Compound; Symmetry; Method; ε_1 at 633 nm; Imaginary permittivity ε″ at 633 nm
tetragonal La3SbN; P4/mbm; r²SCAN+rVV10; -2.2; 4.9
orthorhombic Zr4CuGa3 intermetallic; Pmm2; r²SCAN; -0.42; 11
tetragonal barium calcium rhodium silicide BaCaRh2Si2; P4mm; r²SCAN+rVV10; 0.32; 12
tetragonal scandium rhenium silicide Sc2ReSi2; P4/mbm; r²SCAN; 5.2; 16
BaPdH4; Cmcm; r²SCAN; -1.6; 3.2
PdPtBi; C2/m; r²SCAN; -10; 21
rhombohedral francium americium telluride FrAmTe2; R-3m; r²SCAN+rVV10; 5.6; 3.4
Ca4MgAg3; P4/mmm; r²SCAN; -6.8; 7.0
orthorhombic ScCu intermetallic; Pnma; r²SCAN; -4.3; 12
tetragonal yttrium titanium germanide YTi2Ge2; I4/mmm; r²SCAN; 8.0; 19
orthorhombic Sc5Sn intermetallic; Cmmm; r²SCAN; -1.4; 15
Mg6ZnCrO8; P4/mmm; r²SCAN+U; 2.3; 0.24
orthorhombic calcium palladium silicide Ca4Pd3Si; Pmm2; r²SCAN; -3.0; 13
monoclinic titanium tin selenide TiSnSe4; P2/m; r²SCAN+rVV10; 4.2; 10
tetragonal Y2Ti2O5Te2; I4/mmm; r²SCAN+rVV10; 8.6; 1.9
trigonal La2Pd4GaAl intermetallic; P-3m1; r²SCAN; -2.4; 9.2
hexagonal Mg14HfZn intermetallic; P-6m2; r²SCAN; -24; 18
hexagonal Mo4AlGeC2; P-6m2; r²SCAN; -6.0; 18
orthorhombic Pd5CuAu6 intermetallic; Cmmm; r²SCAN; -9.9; 16
PdPt; I41/amd; r²SCAN; -22; 22
tetragonal MnNi3Ga2 intermetallic; P4/mmm; r²SCAN; -2.7; 11
orthorhombic SrMg2Ga intermetallic; Cmcm; r²SCAN; -7.1; 32
monoclinic cerium praseodymium promethium nitride CePr3Pm2N6; C2/m; r²SCAN; 6.6; 4.6
orthorhombic Np; Pnma; r²SCAN; 0.48; 42
orthorhombic Rh2Pd2Pt intermetallic; Cmcm; r²SCAN; -29; 24
monoclinic yttrium scandium arsenide Y5ScAs6; C2/m; r²SCAN; 8.7; 11
orthorhombic CaLaNiRh intermetallic; Amm2; r²SCAN; 1.6; 19
Zn7Al5; C2/m; r²SCAN; -47; 27
monoclinic palladium platinum germanide PdPt3Ge4; Pm; r²SCAN; 6.4; 21
rhombohedral Zr2CTe; R3m; r²SCAN; 4.4; 14
Ti2Pt3Si4; Cmce; r²SCAN; 3.8; 24
Ca2W2N5; C2/m; r²SCAN; 4.7; 4.8